Task: estimate the r2SCAN+rVV10 shifted to the HSE06 gap result for rhombohedral BiSbTe3 (No. 160).
Answer: static refractive index n(0) 5.49, electronic part of the relative permittivity (εel) 30.1, index of refraction at 589 nm 6.97, Δn (long-wavelength limit) 0.353, birefringence at 589 nm 1.835 and direct optical absorption onset E_onset at 1 μm⁻¹ 0.85 eV

Task: estimate the r2SCAN+rVV10 result for Cs2MnNp2S6 (C2/m).
Answer: hole effective mass along the b axis 17 mₑ, [101] hole mass 18 mₑ and effective hole mass 14° away from the [10−1] direction 35 mₑ

Q: What does DFT-r2SCAN give for hexagonal Zr5SiBi3 (No. 193)?
A: The ρλ figure of merit along the worst transport axis is 43.6 ×10⁻¹⁶ Ω m².

Q: What does DFT-HSE06 give for monoclinic Ca2MoO4F (No. 12)?
A: The calculated Eg^dir is 2.76 eV.

Task: estimate the DFT-r2SCAN result for the 99Ru Mössbauer spectrum of hexagonal Hf6RuAl2 (No. 189).
Answer: isomer shift (IS) at the Ru site relative to Ru metal 0.16 mm/s, ruthenium nuclear quadrupole coupling e²Qq 1.21 mm/s, EFG tensor eigenvalue Vzz for Ru 15.7 ×10²¹ V/m² and ηQ(Ru) 0.00

Q: What does DFT-r2SCAN give for tetragonal BaAg4Al9 (No. 140)?
A: The ε″ (interband, 3 eV) is 14 and the ε″ (interband, 5 eV) is 3.3.

Task: estimate the DFT-r2SCAN result for orthorhombic PrRuSn (No. 62).
Answer: ε1 at 633 nm 5.6 and imaginary part of the dielectric constant at a wavelength of 633 nm 16

Q: What does DFT-r2SCAN give for tetragonal SrIn2Al2 (No. 139)?
A: The volume-normalised absorption cross-section of a small spherical particle in water over 400–700 nm is 9.1 μm²/μm³ and the volume-normalised absorption cross-section of a small spherical particle in water over 700–1350 nm is 4.3 μm²/μm³.